Computed values

1. ordered TiNiGe0.25Si0.75 in #6, +6.75% shear strain between [010] and [001]: MACE-MPA-0 (machine-learned potential) energy relative to the unstrained structure 19.32 meV atom⁻¹, tangential stress 6.773 GPa